Simulation summary

crystal	symmetry	system	method	nearest-neighbour distance dNN of Cr (neighbour: Ge), charge +3 [Å]	nearest-neighbour distance dNN of Cr (neighbour: Se), charge -1 [Å]
α-GeSe	Pnma	interstitial Cr	r2SCAN+rVV10	2.48	2.43